Simulation summary

the sodium–osmium neutral-atom pair in isolation (lowest electronic state found, relative to the separated-atom limit) was studied in scalar-relativistic MP2 (remark: not checked against measurements; lacks spin-orbit coupling, which matters here), where its interaction energy ΔE_int at 0.9 Å equals 152.4 eV, its interaction energy ΔE_int at 1 Å equals 98.54 eV, its interaction energy ΔE_int at 1.1 Å equals 63.32 eV, its interaction energy ΔE_int at 1.2 Å equals 40.88 eV, its interaction energy ΔE_int at 1.3 Å equals 26.45 eV and its interaction energy ΔE_int at 1.4 Å equals 17.18 eV.
the sodium–vanadium neutral-atom pair in isolation (lowest electronic state found, relative to the separated-atom limit) was studied in scalar-relativistic Hartree-Fock (remark: not checked against measurements), where its interaction energy ΔE_int at 0.15 Å equals 8961.5 eV, its interaction energy ΔE_int at 0.2 Å equals 5122.8 eV, its interaction energy ΔE_int at 0.25 Å equals 3204.6 eV, its interaction energy ΔE_int at 0.3 Å equals 2163.4 eV, its interaction energy ΔE_int at 0.35 Å equals 1538.6 eV and its interaction energy ΔE_int at 0.4 Å equals 1085.9 eV.
the iron–strontium neutral-atom pair in isolation (lowest electronic state found, relative to the separated-atom limit) was studied in scalar-relativistic CCSD(T) (remark: not checked against measurements), where its interaction energy ΔE_int at 2.2 Å equals 1.327 eV and its interaction energy ΔE_int at 2.4 Å equals 0.742 eV.
Within scalar-relativistic r2SCAN, an isolated pair of neutral Al and Hf atoms (lowest electronic state found, relative to the separate atoms) (remark: not checked against measurements) is found to have an interaction energy ΔE_int at 0.25 Å of 8874.2 eV, an interaction energy ΔE_int at 0.3 Å of 5621.6 eV, an interaction energy ΔE_int at 0.35 Å of 3738.4 eV, an interaction energy ΔE_int at 0.4 Å of 2593.6 eV, an interaction energy ΔE_int at 0.45 Å of 1852.3 eV and an interaction energy ΔE_int at 0.5 Å of 1343.5 eV.
the manganese–lutetium neutral-atom pair in isolation (lowest electronic state found, relative to the separated-atom limit) was studied in scalar-relativistic ωB97M-V (remark: not checked against measurements), where its interaction energy ΔE_int at 0.7 Å equals 641.4 eV, its interaction energy ΔE_int at 0.8 Å equals 357.1 eV, its interaction energy ΔE_int at 0.9 Å equals 203.7 eV, its interaction energy ΔE_int at 1 Å equals 119.8 eV, its interaction energy ΔE_int at 1.1 Å equals 72.04 eV and its interaction energy ΔE_int at 1.2 Å equals 43.82 eV.
Within scalar-relativistic MP2, the cadmium–antimony neutral-atom pair in isolation (lowest electronic state found, relative to the separated-atom limit) (remark: not checked against measurements) is found to have an interaction energy ΔE_int at 2.6 Å of 0.319 eV and an interaction energy ΔE_int at 2.8 Å of 0.127 eV.
an isolated pair of neutral Cl and Sn atoms (lowest electronic state found, relative to the separate atoms) was studied in scalar-relativistic LDA (remark: not checked against measurements), where its interaction energy ΔE_int at 0.6 Å equals 904.6 eV, its interaction energy ΔE_int at 0.7 Å equals 536.4 eV, its interaction energy ΔE_int at 0.8 Å equals 323.7 eV, its interaction energy ΔE_int at 0.9 Å equals 203.5 eV, its interaction energy ΔE_int at 1 Å equals 132.7 eV and its interaction energy ΔE_int at 1.1 Å equals 88.33 eV.
Within scalar-relativistic CCSD(T), the aluminum–germanium neutral-atom pair in isolation (lowest electronic state found, relative to the separated-atom limit) (remark: not checked against measurements) is found to have an interaction energy ΔE_int at 1.8 Å of 1.086 eV, an interaction energy ΔE_int at 2 Å of -0.969 eV and an interaction energy ΔE_int at 2.2 Å of -1.997 eV.
an isolated pair of neutral Ca and Ba atoms (lowest electronic state found, relative to the separate atoms) was studied in scalar-relativistic ωB97M-V (remark: not checked against measurements), where its interaction energy ΔE_int at 1.3 Å equals 65.52 eV, its interaction energy ΔE_int at 1.4 Å equals 47.52 eV, its interaction energy ΔE_int at 1.5 Å equals 34.48 eV, its interaction energy ΔE_int at 1.6 Å equals 25.28 eV, its interaction energy ΔE_int at 1.8 Å equals 13.72 eV and its interaction energy ΔE_int at 2 Å equals 7.546 eV.
the iron–yttrium neutral-atom pair in isolation (lowest electronic state found, relative to the separated-atom limit) was studied in scalar-relativistic CCSD(T) (remark: not checked against measurements; less sure, as one determinant describes the pair poorly), where its interaction energy ΔE_int at 1.4 Å equals 10.78 eV, its interaction energy ΔE_int at 1.5 Å equals 5.625 eV, its interaction energy ΔE_int at 1.8 Å equals 0.305 eV and its interaction energy ΔE_int at 2 Å equals 0.485 eV.
Within scalar-relativistic CCSD(T), the titanium–gallium neutral-atom pair in isolation (lowest electronic state found, relative to the separated-atom limit) (remark: not checked against measurements) is found to have an interaction energy ΔE_int at 1.2 Å of 40.75 eV, an interaction energy ΔE_int at 1.3 Å of 26.71 eV, an interaction energy ΔE_int at 1.4 Å of 17.73 eV, an interaction energy ΔE_int at 1.5 Å of 11.62 eV, an interaction energy ΔE_int at 1.6 Å of 7.536 eV and an interaction energy ΔE_int at 1.8 Å of 2.942 eV.
Within scalar-relativistic ωB97M-V, the potassium–rhenium neutral-atom pair in isolation (lowest electronic state found, relative to the separated-atom limit) (remark: not checked against measurements; lacks spin-orbit coupling, which matters here) is found to have an interaction energy ΔE_int at 1.6 Å of 12.30 eV, an interaction energy ΔE_int at 1.8 Å of 5.859 eV, an interaction energy ΔE_int at 2 Å of 3.316 eV, an interaction energy ΔE_int at 2.2 Å of 1.770 eV, an interaction energy ΔE_int at 2.4 Å of 0.877 eV and an interaction energy ΔE_int at 2.6 Å of 0.359 eV.